Computed values

With DFT (r2SCAN), we obtain for AgAuHF6 [P1, triclinic] an electron effective mass along [101] of 3.9 m₀ and an electron mass 13° off the [10−1] direction of 23 m₀. Calculations on La2MgNi16 [R3m, rhombohedral] with DFT (r2SCAN) yield an electric field gradient V_zz at Mg of 1.13 ×10²¹ V/m², a magnesium electric field gradient (EFG) asymmetry parameter of 0.00, a Mg quadrupolar coupling constant C_Q (absolute value) of 5.45 MHz and a highest NQR transition frequency for Mg of 1.63 MHz. With DFT (r2SCAN), we obtain for Ti3PtGa2 [P4/mmm, tetragonal] a relative change in magnetic moment per unit volumetric strain, (dM/M)/(dV/V) of 1.57 and a modulus of hydrostatic compression of 145 GPa. With DFT (r2SCAN), we obtain for SrAl2O4 [P6122, hexagonal] a hull distance of 11 meV/atom, an E_coh of 6.22 eV atom⁻¹ and a theoretical density of 3.56 g/cm^3. Calculations on GdOs2B2 [Fddd, orthorhombic] with DFT (r2SCAN) (remark: metallic, and in good metals electrons carry most of the heat) yield an electronic contribution to the thermal conductivity (WF law, PBEsol, 300 K) of 12 W m-1 K-1, a B/G ratio of 3.29, a longitudinal acoustic velocity of 4.82 km/s, a shear wave velocity of 2.24 km/s, an average elastic wave velocity v_m of 2.53 km/s, a Θ_D of 307 K and a minimum phonon thermal conductivity of 0.86 W m-1 K-1. With DFT (r2SCAN), we obtain for Ca3Pt2 [P-3m1, trigonal] a reflectance at 450 nm of 37 %, a reflectance at 550 nm of 40 %, a reflectance at 633 nm of 40 % and a reflectance at 650 nm of 45 %. Calculations on Sr2OSe [P21/c] with DFT (r2SCAN) yield a non-SOC r2SCAN band gap of 3.73 eV. With DFT (r2SCAN), we obtain for Y2IrPt3Ge4 [P-4m2] an elastic stiffness C11 of 204 GPa, an elastic stiffness C12 of 119 GPa, an elastic stiffness C13 of 138 GPa, an elastic stiffness C33 of 204 GPa, an elastic stiffness C44 of 52.6 GPa and an elastic stiffness C66 of 76.8 GPa. With r2SCAN+rVV10, we obtain for C17H15BrO2 [P21, monoclinic] an average electron effective mass of 8.50 m₀. Calculations on Na2NbO2(AsO4) [C2/c, monoclinic] with DFT (r2SCAN) yield an occupation n_4d per Nb atom of 2.6, a barycentre of the filled part of the Nb 4d band referenced to the valence band edge E_v of -3.21 eV, an occupation n_4s per As atom of 0.5, a barycentre of the filled part of the As 4s band referenced to the valence band edge E_v of -8.15 eV, an occupation n_4p per As atom of 1.2 and a barycentre of the filled part of the As 4p band referenced to the valence band edge E_v of -4.41 eV. Calculations on Mo6SbS8 [R-3] with DFT (r2SCAN) yield a ρλ figure of merit along the worst transport axis of 67.9 ×10⁻¹⁶ Ω m². With r2SCAN+rVV10, we obtain for VSb3Se8 [R-3m, rhombohedral] a relative change in magnetic moment per unit volumetric strain, (dM/M)/(dV/V) of 0.12 and a modulus of hydrostatic compression of 26.4 GPa. Calculations on Mg4AgIn5 [P4/mmm] with DFT (r2SCAN) yield a width of the energy range where the principal components of Re ε differ in sign of 0.00 eV and an average interband dielectric loss factor ε″ over the 800–2500 nm band of 36. Calculations on CrPd5Bi [P4/mmm, tetragonal] with DFT (r2SCAN) yield an average QTAIM charge of Cr of 1.01 e, an average QTAIM charge of Pd of -0.32 e and an average QTAIM charge of Bi of 0.57 e. Calculations on Ac3AlS6 [Cmc21] with r2SCAN+rVV10 yield a first-neighbor distance r(Al–S) of 2.26 Å and a first-neighbor distance r(Ac–S) of 2.87 Å. Calculations on Ga3AsSe3 [Cm, monoclinic] with r2SCAN+rVV10 yield a hull distance of 10 meV/atom, an E_coh of 3.51 eV atom⁻¹ and a theoretical density of 5.13 g/cm^3. Calculations on Na3DyCl6 [P21/c, monoclinic] with r2SCAN+rVV10 yield an elastic stiffness C44 of 11.1 GPa, an elastic stiffness C55 of 9.3 GPa, an elastic stiffness C66 of 15.5 GPa, an elastic stiffness C15 of -1.1 GPa, an elastic stiffness C25 of 0.2 GPa and an elastic stiffness C35 of 3.4 GPa. Calculations on Ag2Co2US6 [C2/m, monoclinic] with DFT (r2SCAN) yield an Ag 4d PDOS at E_F (states/eV/Ag atom) of 0.018, a Co 3d PDOS at E_F (states/eV/Co atom) of 0.33, a U 6d PDOS at E_F (states/eV/U atom) of 0.039, a U 5f PDOS at E_F (states/eV/U atom) of 0.41 and a S 3p PDOS at E_F (states/eV/S atom) of 0.089. Calculations on Cr2Mn4Ga3N3 [C2/c] with DFT (r2SCAN) yield an average QTAIM charge of Cr of 1.11 e, an average QTAIM charge of Mn of 0.97 e, an average QTAIM charge of Ga of -0.43 e and an average QTAIM charge of N of -1.60 e. Calculations on CdGeN2 [I-42d, tetragonal] with DFT (r2SCAN) yield a G of 74.0 GPa, a Young modulus of 193 GPa, a negative ratio of transverse to axial strain of 0.30, a theoretical density of 6.78 g/cm^3, a modulus of hydrostatic compression of 162 GPa and a Ranganathan–Ostoja-Starzewski anisotropy index of 1.3. Calculations on the 121Sb Mössbauer spectrum of filled skutterudite CeRu4Sb12 with DFT (r2SCAN) yield a δ_IS (Sb, rel. to InSb) of -0.26 mm/s, a Sb quadrupole coupling constant of 8.32 mm/s, an electric field gradient V_zz at Sb of -19.0 ×10²¹ V/m² and an antimony electric field gradient (EFG) asymmetry parameter of 0.40. Calculations on Hf2PdSi2 [P4/mbm, tetragonal] with DFT (r2SCAN) yield a DOS at the Fermi level (SOC included) of 0.35 per eV per atom. With r2SCAN shifted to the HSE06 gap, we obtain for Li8Nb2O9 [P-1, triclinic] a lowest photon energy with direct absorption coefficient α_dir ≥ 1 μm⁻¹ of 5.18 eV, a calculated absorption onset relative to the band gap of 0.24 eV, a lowest photon energy with direct absorption coefficient α_dir ≥ 10 μm⁻¹ of 5.55 eV, an α_dir(589 nm) of 0.00 per μm and an ideal solar cell efficiency η (thickness L = 0.5 μm, direct absorption) of 0.0 %. With DFT (r2SCAN), we obtain for PtBeSi [Pnma, orthorhombic] a ΔE_f of -0.6 eV atom⁻¹. Calculations on RbLi2CuSe2 [I4/mmm, tetragonal] with r2SCAN+rVV10 yield an occupation n_4p per Rb atom of 6.0, a barycentre of the filled part of the Rb 4p band referenced to the valence band edge E_v of -11.27 eV, an occupation n_3d per Cu atom of 9.8, a barycentre of the filled part of the Cu 3d band referenced to the valence band edge E_v of -1.77 eV, an occupation n_4p per Se atom of 5.2 and a barycentre of the filled part of the Se 4p band referenced to the valence band edge E_v of -2.01 eV. With DFT (r2SCAN), we obtain for Hf2In4Ga [P4/mbm, tetragonal] a CIELAB lightness of 78, a redness (a*) of -1, a CIE b* of 0.00 and a CIELAB chroma C* of 1. With DFT (r2SCAN), we obtain for Bi2O2S [C2/c, monoclinic] an effective hole mass along a direction tilted 6° from the normal to the b–c plane of 0.59 m₀, a hole mass 6° off the c-axis of 1.9 m₀ and a hole eff. mass (b direction) of 3.5 m₀. Calculations on In2AlCrO6 [R3, rhombohedral] with r2SCAN+U yield a calculated smallest direct band-gap energy E_g,dir of 2.88 eV. Calculations on Na2GaPuBr6 [R3, rhombohedral] with r2SCAN+rVV10 shifted to the HSE06 gap yield a lowest photon energy with direct absorption coefficient α_dir ≥ 1 μm⁻¹ of 3.07 eV, a calculated absorption onset relative to the band gap of 0.23 eV, a lowest photon energy with direct absorption coefficient α_dir ≥ 10 μm⁻¹ of 5.17 eV, an α_dir(589 nm) of 0.00 per μm and an ideal solar cell efficiency η (thickness L = 0.5 μm, direct absorption) of 2.8 %. Calculations on Ti2RuGa2 [P4/mbm, tetragonal] with DFT (r2SCAN) yield a ρλ figure of merit along the worst transport axis of 115 ×10⁻¹⁶ Ω m². Calculations on Ba3Mg2In7 [R-3m] with DFT (r2SCAN) yield a ΔE_f of -0.5 eV atom⁻¹. Calculations on Ti2PdZn3 [Fmmm] with DFT (r2SCAN) yield a Ti 3d PDOS at E_F (states/eV/Ti atom) of 1.33, a Pd 4d PDOS at E_F (states/eV/Pd atom) of 0.23 and a Zn 3d PDOS at E_F (states/eV/Zn atom) of 0.017.